Compound; Space group; Case; Method; Remark; Result
ordered Sc₀.₅Al₀.₅BN₂; Pm, #6; -; DFT-r2SCAN; -; "mh* (harmonic average over directions) 1.306 m_e; highest Γ-point phonon frequency of the simulation cell 1071 cm-1"
Cd4 Mg2 S1 Te5; Cm, #8; -; DFT-PBEsol; doubtful: it relaxed to a cell whose proportions differ from the given one's by over 8%; "mh* (harmonic average over directions) 0.257 m_e; E_mix (ref. MgCd₂S₃ and MgCd₂Te₃, both Imm2) 4.023 meV per atom"
YAlO3; R32; -; DFT-PBEsol; doubtful; mh* (harmonic average over directions) 1.681 m_e
Zn3NiTiSiO8; R3m; -; DFT-PBEsol; -; "mh* (harmonic average over directions) 1.852 m_e; G_Hill 63.69 GPa; isotropic Young's modulus in the Voigt–Reuss–Hill (VRH) scheme 172.1 GPa; highest Γ-point phonon frequency of the simulation cell 770.9 cm-1; largest single-site spin moment (m_max) 1.514 Bohr magnetons; E_mix (ref. Ni₄TiSiO₈ and Zn₄TiSiO₈, both F4̄3m) 0.664 meV per atom"
ordered Al₀.₂₅Ga₀.₇₅H₃; R3̄m, #166; -; DFT-PBE; -; "mh* (harmonic average over directions) 0.467 m_e; G_Hill 29.21 GPa; isotropic Young's modulus in the Voigt–Reuss–Hill (VRH) scheme 66.99 GPa; highest Γ-point phonon frequency of the simulation cell 1742 cm-1; E_mix (ref. AlH₃ and GaH₃, both Fd3̄m) 9.337 meV per atom"
Ge4TeSe3; R3m; -; SCAN; -; mh* (harmonic average over directions) 0.270 m_e
ordered CdTe₀.₇₅S₀.₂₅; P4̄3m, #215; -; DFT-PBE; -; "mh* (harmonic average over directions) 0.145 m_e; G_Hill 13.57 GPa; isotropic Young's modulus in the Voigt–Reuss–Hill (VRH) scheme 36.47 GPa; E_mix (ref. CdTe and CdS, both F4̄3m) 26.12 meV per atom; ν (Hill average) 0.344; longitudinal wave velocity of the polycrystalline aggregate 3.260 km s⁻¹"
ordered W₀.₅Mo₀.₅S₂; Cm, #8; 2D slab, 2 layers thick; DFT (LDA); -; mh* (harmonic average over directions) 0.899 m_e
α-GaPO4; P3121; -; DFT (LDA); doubtful; mh* (harmonic average over directions) 7.711 m_e
ordered Cd₀.₇₅Zn₀.₂₅Te₀.₂₅Se₀.₇₅; Amm2, #38; -; GLLB-SC; -; mh* (harmonic average over directions) 0.239 m_e
ordered Ba₀.₅Sr₀.₅Zr₀.₅Ti₀.₅O₃; F4̄3m, #216; -; DFT-r2SCAN; -; mh* (harmonic average over directions) 1.244 m_e
1T-hafnium disulfide; -; 2D slab, 3 layers thick; DFT (LDA); -; mh* (harmonic average over directions) 0.243 m_e
ordered AlP₀.₂₅As₀.₇₅; Amm2, #38; -; DFT (LDA); -; "mh* (harmonic average over directions) 0.260 m_e; G_Hill 44.41 GPa; isotropic Young's modulus in the Voigt–Reuss–Hill (VRH) scheme 111.9 GPa; highest Γ-point phonon frequency of the simulation cell 407.8 cm-1; ν (Hill average) 0.260; Vickers hardness (empirical model) 6.705 GPa"
cadmium metastannate; C2/m, #12; -; DFT-PBE; doubtful; mh* (harmonic average over directions) 1.479 m_e
ordered KI₀.₇₅Cl₀.₂₅; Pm3̄m, #221; -; DFT-PBEsol; -; "mh* (harmonic average over directions) 1.035 m_e; G_Hill 6.66 GPa; isotropic Young's modulus in the Voigt–Reuss–Hill (VRH) scheme 17.06 GPa; highest Γ-point phonon frequency of the simulation cell 126.0 cm-1; ν (Hill average) 0.281; longitudinal wave velocity of the polycrystalline aggregate 2.733 km s⁻¹"
Hf3S4Se2; Cm; sheet, 2 layers; DFT-PBE; -; mh* (harmonic average over directions) 0.207 m_e
B2 Li4 O6 Sr1; P4₂/mnm, #136; -; DFT-PBE; -; mh* (harmonic average over directions) 2.198 m_e
ordered Mg₀.₆₂₅Zn₀.₃₇₅Se₀.₇₅Te₀.₂₅; P1, #1; -; DFT (LDA); doubtful; mh* (harmonic average over directions) 0.391 m_e
Al1 Ge1 O4 Rb1; P6₃, #173; -; revPBE+D3(BJ); doubtful; mh* (harmonic average over directions) 2.353 m_e
H1 O2 Sc1; Cmc2₁, #36; 2D slab, 2 layers thick; rev-vdW-DF2; -; mh* (harmonic average over directions) 0.767 m_e
ordered Cd₀.₃₇₅Mg₀.₃₇₅Zn₀.₂₅S₀.₆₂₅Se₀.₃₇₅; Cm, #8; -; DFT-PBE; -; "mh* (harmonic average over directions) 0.538 m_e; E_mix (ref. Cd₃Zn₅S₅Se₃ and Cd₃Mg₅S₅Se₃, both Cm) 7.313 meV per atom"
As2 K2 S6 Sn1; P3̄, #147; -; DFT-r2SCAN; -; mh* (harmonic average over directions) 1.162 m_e
ordered AlAs₀.₁₂₅P₀.₈₇₅; P3m1, #156; -; DFT-PBEsol; -; "mh* (harmonic average over directions) 0.410 m_e; E_mix (ref. AlAs and AlP, both P63mc) 2.397 meV per atom"
Cs2Mg2BrCl2I3; Pm; -; DFT-PBEsol; -; "mh* (harmonic average over directions) 0.768 m_e; E_mix (ref. Cs₂Mg₂Br₃I₃ and Cs₂Mg₂Cl₃I₃, both Pm) -2.169 meV per atom"